crystal & space group & theory & result \\
\hline
C$_4$H$_8$O$_2$S$_2$ & P2$_1$/c & r²SCAN+rVV10 & distance to the next valence band 0.00 eV \\
TlMnCl3 & Pnma & r²SCAN+U+rVV10 & bulk modulus 30 GPa \\
RbS$_2$ & I-42d & r²SCAN+rVV10 & hole mass (in the ab plane) 19 m_e; hole mass (along c) 2.4 m_e \\
C$_{11}$H$_9$ClN$_4$O$_4$ & P-1 & r²SCAN+rVV10 shifted to the HSE06 gap & onset of direct absorption at 1 per μm 3.49 eV; calculated onset above band gap 0.19 eV; onset of direct absorption at 10 per μm 3.54 eV; direct absorption at 589 nm 0.00 per μm; efficiency of an ideal solar cell 0.5 μm thick by direct absorption 1.4 % \\
C6H6CuN2O4 & C2/c & r²SCAN+rVV10 & calculated least direct gap 1.58 eV \\
PbNa$_4$Ge$_2$Se$_6$ & C2 & HSE06 & calculated band gap 2.18 eV \\
Cd$_2$MgCl$_6$ & C2/m & r²SCAN+rVV10 shifted to the HSE06 gap & refractive index at long wavelengths 1.80; electronic permittivity 3.24; refractive index at 589 nm 1.83; birefringence at long wavelengths 0.042; birefringence at 589 nm 0.045; Abbe number 41 \\
PuInCdBr$_6$ & P-31c & r²SCAN+rVV10 & net moment 0.56 μB per atom \\